Calculated properties

Y₂CoWO₆ (space group R3̄), FM spin arrangement
functional: r2SCAN-L
largest spin moment on one atom: 1.910 μB

C₁₀H₆S₂ (space group P1̄), under 1 GPa
functional: evGW0@r2SCAN
calculated smallest direct gap: 4.485 eV

Zr₂VCo₂Cu (space group P2₁/m)
functional: r2SCAN+rVV10
energy of formation: -0.16 eV per atom

Mg₂AgF₅ (space group Cmcm)
functional: HSE06
calculated smallest direct gap: 4.330 eV

Cr₂TiW₂N₅ (space group P3m1), +2% equibiaxial strain in (0001)
functional: PET-OMat-S (machine-learned potential)
energy relative to the unstrained cell: 13.37 meV/atom
mean in-plane stress, positive in tension: 10.85 GPa

La₂CoPt₃Ge₄ (space group P4̄m2), opposite spins on successive (001) layers
functional: PBEsol
volume: 18.6 Å³ per atom

vanadium(III) bromide (space group C2/m), opposite spins on successive (100) layers
functional: HSE06+D3(BJ)
volume: 26.5 Å³ per atom

C3BrN (space group P21/m), at 2 GPa
functional: PBEsol+D3
volume: 15.3 Å³ per atom